Q: What does r2SCAN on r2SCAN+rVV10 geometries give for a C atom (in C9H24N3Zr; bonded to 3 H and C; one of 3 alike) of the adsorbed product of the step O-H* + Zr(NEtMe)4 → O-Zr(NEtMe)3* + HNEtMe on hydroxylated hexagonal La2O3(0001), with 10.0 OH per nm² (coverage 0.83 per nm²) (remark: one of several forms of this termination; the surface is metastable, as it has a lower form; the product may have lower forms)?
A: The Bader charge of C (ground state) is 0.03 e and the range of the initial-state C 1s shifts over the like atoms (highest less lowest) is 0.29 eV.

Task: estimate the r2SCAN on r2SCAN+rVV10 geometries result for a C atom (in C8H24N4O3Ta; bonded to 2 H, N and O) of the adsorbed product of the step O-Ta(NMe2)4* + O3 → O-Ta(NMe2)3(NMeCH2-OOOH)* (earlier: Ta(NMe2)5 binds at O-H and loses NMe2 as HNMe2) on α-cristobalite SiO2(101) with 4.9 single silanols per nm² (coverage 0.61 per nm²) (remark: the product may have lower forms).
Answer: Bader charge of C (ground state) 0.79 e, Bader charge of C (with the core hole, counting its charge) -0.32 e and adsorbate's gain of Bader electrons with the core hole (which overstates the charge transfer) 0.08